At the r²SCAN level, a F substitutional on O in Cu2O (Pn-3m) shows a nearest-neighbour F–Cu distance, charge state +1 of 1.95 Å, an off-centre displacement of the F atom at charge +1 of 0.03 Å, a nearest-neighbour F–Cu distance, charge state 0 of 2.11 Å, an off-centre displacement of the F atom at charge 0 of 1.59 Å, a nearest-neighbour F–Cu distance, charge state -1 of 2.20 Å and an off-centre displacement of the F atom at charge -1 of 1.71 Å.

According to r2SCAN-D4//ωB97X-D3(BJ), gaseous (CH2SiH2)2 (name: 1,3-disilacyclobutane) has an adiabatic IE of 8.91 eV.

At the rev-vdW-DF2//r2SCAN+rVV10 level, the reaction Si2H6(g) → Si2H5* + H* (dissociative adsorption) at the two atoms of one dimer (bare Si and bare Si) on biaxially strained (−3.0%) clean Si(001)-(2×1) (surface cell area 2.22 nm²) (remark: r2SCAN+rVV10 missed its lab check on barriers) shows a surface reaction barrier from the adsorbed reactant, E_act of 0.28 eV, an apparent activation energy (TS relative to the separated reactants) of -0.32 eV, a ΔE‡_rev of 1.97 eV and a ΔE‡_overall, largest rise from any state to a subsequent one of 0.28 eV.

At the LAK on r2SCAN geometries level, an H atom (neighbours In at 1.89 Å (which has 4 O), In at 1.91 Å (5 O); nearest O at 2.33 and 2.35 Å) at an O vacancy holding one H (charge 0; as H on metal; the missing O was bonded to 3 In and 1 Ga; nearest metals Zn at 1.7 Å, Ga at 1.8 Å, In at 2.5 Å, Zn at 2.9 Å and Zn at 3.5 Å) in amorphous In-Ga-Zn oxide (In:Ga:Zn = 3:1:2) (remark: a learned potential made the glass; this form is never the stable one in HSE06) shows a s-projected atomic spin population (PAW sphere) of 0.006 electrons.

According to ωB97M-V//ωB97X-D3(BJ), gaseous Zr(vinyl)4 (name: tetravinylzirconium) has an energy of the rearranged cation relative to the cation at the neutral geometry of -3.93 eV.

At the PBE0-D3(BJ) level, gaseous [MoCp(CO)3]2 shows a shortest center-to-ligand Mo-C distance of 1.953 Å, a longest Mo–C coordination distance at the Mo center of 2.384 Å, an IAO atomic charge at the Mo centre of 0.50 e, a QTAIM atomic charge q(Mo) at the central atom of 1.27 e and a central atom–central atom distance of 3.190 Å.

According to ωB97M(2)//PBE0-D3(BJ), the gas-phase reaction [Zn(vinyl)2]2 → 2 Zn(vinyl)2 (remark: not checked against measurements; the dimer is a loose pair) has a ΔH_298K of dissociation of 45.5 kJ/mol.

According to r²SCAN, the Nb-vacancy pair (Nb_Hf–V_O) in monoclinic HfO2 (on O bonded to 3 Hf at 2.08 Å on average, magnetization 0 μB per cell at charge +3 and 1 μB per cell at charge +2) (remark: the pair isn't bound at some charges; the host also self-traps holes; such values missed their lab check) has a full width at half maximum of the emission band at 0 K for hole capture at charge +2 of 0.51 eV.

According to r²SCAN, a self-supporting film (orientation (111), thickness 0.62 nm) of NiSi2 (Fm-3m) (6 atomic layers thick, terminated on each side by Si 0.78 Å above the next Ni plane before relaxation, ordered top-side Cl adsorption at 8×10¹⁴ atoms/cm²) has a relaxed interlayer distance between layers 1 and 2 from the top of 0.940 Å, a relaxed interlayer distance between layers 2 and 3 from the top of 0.611 Å and a relaxed interlayer distance between layers 3 and 4 from the top of 1.662 Å.

According to LAK on r2SCAN geometries, a Ga atom (bonded to 4 O; 3.46 Å from the defect) at an O vacancy (charge +2; the missing O was bonded to 1 In, 1 Ga and 1 Zn; nearest metals In at 2.8 Å, Zn at 2.9 Å, Ga at 3.1 Å, In at 3.3 Å and Ga at 3.5 Å) in a-InGaZnO (In:Ga:Zn = 2:3:1) (remark: such values missed their lab check; a learned potential made the glass; includes a lasting rearrangement of the glass) has a ⁷¹Ga QCC (C_Q) of -10.4 MHz.

At the r2SCAN-D4//ωB97X-D3(BJ) level, the reaction CFClBr2(g) + e⁻ → CClBr2⁺(g) + F⁻(g) + e⁻ (remark: not checked against measurements) shows a thermodynamic energy threshold E_thr at 0 K of 8.91 eV.

At the ωB97X-D3(BJ) level, gaseous GaMe3(CO) (name: carbonyltrimethylgallium) shows an energy of zero-point vibrations of 3.103 eV.

According to scalar-relativistic r2SCAN, a free pair of neutral magnesium and silver atoms (lowest state found, referenced to the free atoms) (remark: not checked against measurements) has an interatomic potential energy U(r) at r = 1.1 Å of 62.34 eV, an interatomic potential energy U(r) at r = 1.2 Å of 39.49 eV, an interatomic potential energy U(r) at r = 1.3 Å of 25.22 eV, an interatomic potential energy U(r) at r = 1.4 Å of 16.19 eV, an interatomic potential energy U(r) at r = 1.5 Å of 10.37 eV and an interatomic potential energy U(r) at r = 1.6 Å of 6.550 eV.

At the PBEsol level, Cl at the Cu(111)‖3C-SiC(111) coincidence interface, SiC being Si-terminated (1 solute per 0.72 nm², 13:9 surface unit cell match, twist angle 13.9°, SiC strain -1.4% and -1.4%) (remark: not checked against measurements; an idealized interface, with no sites tried inside the SiC) shows a min E_seg vs. substitutional solute in bulk Cu (E_seg < 0: segregation favored) of -1.34 eV.

According to r2SCAN+rVV10, a MgO(100) slab with 11.4 HBr per nm² adsorbed on its originally bare surface (surface unit cell of 1.41 nm²) (remark: a rebuilt layer, which a real surface needn't reach) has a mean Bader charge before the modification, lifted surface Mg bonded to 3 Br of the added atoms of 1.74 e, a post-modification mean Bader charge, lifted surface Mg bonded to 3 added Br of 1.72 e, an average length of the intact Mg–O back bonds before surface modification (lifted surface Mg bonded to 3 added Br) of 2.098 Å and a Mg–O bond length following modification, averaged over the intact back bonds of raised surface Mg bonded to 3 added Br of 2.055 Å.

At the r²SCAN level, an O atom (bonded to 1 In and 2 Zn; to 2 In and 2 Zn without the defect; 1.92 Å from the defect) at an O vacancy holding one H (charge +1; as H on metal; the missing O was bonded to 1 In, 1 Ga and 1 Zn; nearest metals In at 2.1 Å, Zn at 2.4 Å, Ga at 3.3 Å, In at 3.5 Å and Zn at 3.7 Å) in amorphous InGaZnO4 with a low mass density of 5.24 g cm⁻³ (remark: such values missed their lab check; a learned potential made the glass; includes a lasting rearrangement of the glass; the sign means little, as η is near 1) shows a ¹⁷O quadrupolar coupling constant C_Q of 5.59 MHz and an electric field gradient asymmetry parameter of 0.98.

According to r²SCAN, the Zr vacancy on Si-terminated C49 ZrSi2(130) (lowest-energy termination, no surface reconstruction) (remark: not checked against measurements; its lowest form is Si vacancy plus Zr vacancy plus Si adatom; a lower form of the defect may exist; this ideal face wouldn't be stable in equilibrium) has an effective formation energy E_f,eff at T = 300 °C, referenced to the stoichiometric bulk of 0.34 eV.

At the r2SCAN+rVV10 level, an N atom (bonded to O, and to 3 Rh of the surface) of intact adsorbed NO on clean Rh(111) surface (1.01 nm⁻² coverage) shows a d_N-O of 1.20 Å, a shortest adsorbate–surface N–Rh distance of 2.00 Å, a longest N–Rh bond length to the surface of 2.01 Å and a z − z(top heavy atom of the adsorbate-free surface) of 1.3 Å.

At the PBE0-D3(BJ)//ωB97X-D3(BJ) level, the gas-phase dissociative ionization e⁻ + ZrCpF2 → ZrCpF + F⁺ + 2 e⁻ (remark: not checked against measurements) shows a thermodynamic energy threshold E_thr at 0 K of 23.95 eV.

According to HSE06, Cu diffusing interstitially in rutile GeO2 (P42/mnm) (path: the lowest for long-range travel along one line, charge +2) (remark: not checked against measurements) has a migration barrier of 0.39 eV and a ΔVm (> 0 if the migration barrier rises under compression) of 0.7 Å³.

At the PBEsol level, hydrogen at the coincidence-lattice interface between Cu(111) and the Al-terminated (0001) face of wurtzite-structure AlN (1 solute per 0.72 nm², 13:9 surface unit cell match, twist angle 13.9°, AlN strain -2.2% and -2.2%) (remark: the same calculation in r2SCAN missed its lab check; an idealized interface, with no sites tried inside the AlN; the conductor would break within itself first) shows a Rice-Wang change in work of separation per solute atom, solute on the Cu fracture surface (negative if embrittling) of -0.40 eV.

According to rev-vdW-DF2, AlHCl/γ-TiAl(110) (Al-terminated) (remark: this method missed its lab check; some starts fell apart, so it may be short-lived) has a formation energy with respect to solid Al and gas-phase HCl of -1.99 eV.

At the ωB97M-V/SMD//B3LYP-D4 level, the aqueous cleavage of the Si-O bond of SiF3-OSiH3 (a cluster model of SiO2) by water (helped by NH4⁺) (3 further explicit waters, etchant at 1 mol/L, associative path) (remark: this method missed its lab check) shows a ΔE‡_elec(gas) contribution to ΔG‡ (25 °C) of 56.4 kJ/mol, a continuum solvation contribution to the Gibbs energy of activation at 25 °C of -82.6 kJ/mol, a zero-point correction to the Gibbs free energy barrier at 25 °C of 7.1 kJ/mol, a thermal enthalpy component of the free energy barrier at 25 °C of -6.0 kJ/mol and an entropy correction (-TΔS) to the Gibbs activation energy at 25 °C of 67.0 kJ/mol.

According to LAK + Landauer transport, the (32-51) twin boundary of MoP with the WC structure (remark: the same calculation in r2SCAN missed its lab check on pure metals' clean boundaries) has a RA of 3.02 fΩ m², a mean reflection coefficient for electrons of 64.2 % and an area-normalised Landauer conductance, G/A of 0.2123 ×10¹⁵ S/m².